DFT results

Formula & Symmetry & Case & Theory & Remark & net magnetization [μ_B/atom] \\
\hline
CaPbRu2O6 & I-42m & - & GGA-PBEsol & - & 0.3 \\
CoMgGe2N4 & #8 & - & LDA & - & 0.3 \\
Mn3CdLi2O8 & #166 & - & GGA-PBE & - & 0.6 \\
Sr2RhO2S2 & Imm2 & +3% biaxial strain in the (001) plane, other dimensions held & GGA-PBE & - & 0.1 \\
Mn2AlAs3 & P-6m2 & at 9 GPa & GGA-PBE & - & 0.0 \\
MnMgTe2 & #115 & - & r²SCAN & - & 0.0 \\
MoNiBa2Se6 & #225 & under 3 GPa pressure & GGA-PBEsol & doubtful & 0.1 \\
Gd2CuO4 (gadolinium cuprate) & #139 & - & LDA & - & 2.0 \\